Simulation summary

PBEsol predicts that a substitutional calcium impurity (Ca_Ge) in diamond-cubic germanium (Fd-3m, no. 227) (relaxed off-site Ca, interstitial–vacancy-like configuration, defect charge -2) (remark: its small supercell probably lowers the symmetry; from a small supercell, whose images affect the defect strongly) has a Ca–Ge distance for the 3 nearest Ge atoms among the neighbors of Ca and of its initial site of 2.84 angstrom, a Ca–Ge distance (4th nearest Ge among the neighbors of Ca and of its original site) of 2.91 angstrom and a Ca–Ge distance (5th to 7th nearest Ge among the neighbors of Ca and of its initial site) of 3.20 angstrom.